## AlTaSeS3 [C2/m]
rev-vdW-DF2 results
remark: doubtful: the cell and its end members may not have kept one structure
energy relative to the composition-weighted average of AlTaS4 and AlTaSe4 in their P2/m forms: 0.578 meV/atom